The point defect Nᵢ in wurtzite OZn (charge +2, spin 1/2, about Cs symmetry, nucleus: Zn with 3 O at 1.92 to 1.93 Å, 2.92 Å from the atom with the most spin, mean of 2 alike) was studied in r2SCAN on HSE06 geometries (remark: this charge is never the stable one), where its ⁶⁷Zn electric quadrupole coupling e²qQ/h equals 41.6 MHz and its spin density integrated over the atom's Voronoi cell equals 0.006 electrons. The point defect Os_Ga in GaInO₄Zn (P2/m, no. 10) (Ga and Zn ordered in rows, charge +3, spin 1, about Cs symmetry, nucleus: Zn with 4 O at 1.91 to 2.10 Å, 3.32 Å from the atom with the most spin, mean of 2 alike) was studied in r2SCAN on HSE06 geometries, where its ⁶⁷Zn electric quadrupole coupling e²qQ/h equals 19.3 MHz and its spin density integrated over the atom's Voronoi cell equals 0.007 electrons.